First-principles data

* fluorinated α-Al2O3(0001), with 10.2 F per nm², top Al atom (originally bonded to 3 F and 3 O) carrying 3 I (the surface has 3 F fewer), in a rebuilt form of the surface, 1.37 nm² cell: r²SCAN+rVV10 (remark: a state may be metastable; the surface has many rebuilt forms, and lower ones may exist) outward displacement of the Al atom 0.13 Å